We ran r²SCANh on ordered ZnTe0.8S0.2 (Imm2) and found that its calculated band gap is 2.01 eV.

When cubic W2HfO8 is calculated with HSE06 hybrid DFT, the calculated band gap is 5.46 eV.

We ran HSE06 hybrid DFT on In4Cs2O7 (P-31m) and found that its calculated band gap is 3.02 eV.

When SrZrO3 (Cmcm) is calculated with HSE06 hybrid DFT, the calculated band gap is 5.12 eV.